DFT results

α-WO₃ [P4/nmm, tetragonal], neutral oxygen vacancy (V(O)) (next to 1 W), cell size N_atoms = 32
functional: PBEsol
theoretical widest gap near the Fermi level: 0.794 eV
theoretical gap between filled and empty levels: 0.000 eV
experimental value: undoped WO3 (phase not stated): band gap = 2.7 eV (indirect, approximate)

TaN [P6̄2m, hexagonal], (101̄0) facet, t_film = 12.0 Å
functional: PBEsol
work function: 4.45 eV
experimental value: TaN (phase not stated): work function = 4.3 eV (film, approximate, gate metal)

In₂AlPAs₂ [Cm, monoclinic], (010) facet, t_film = 8.4 Å
functional: RPBE+D3
electron affinity: 3.79 eV

CSi₃ [P3m1, trigonal], phosphorus-on-carbon substitution (P(C)) (site 1 of 2), on 1 of 8 sublattice sites
functional: PBE
density of states within about 0.4 eV of the Fermi level: 0.172 states/eV per atom

YAlN₂ [P3m1, trigonal], (112̄0) facet, t_film = 3.4 Å
functional: PBE0@PBE
theoretical smallest direct gap: 3.361 eV

SnPt₂SSe₅ [Cm, monoclinic], two-dimensional crystal, 1-layer slab
functional: PBE+D3(BJ)
remark: doubtful
ionization potential: 5.51 eV

ordered SnS₁.₇₅Se₀.₂₅ [Pm, monoclinic], neutral tin vacancy (V(Sn)) (site 3 of 4), cell size N_atoms = 24
functional: r2SCAN
theoretical widest gap near the Fermi level: 0.636 eV
theoretical gap between filled and empty levels: 0.636 eV

Au6Cu [R-3m]
functional: PBEsol
remark: doubtful: it includes the strain energy of another functional's geometry
formation energy: 0.02 eV/atom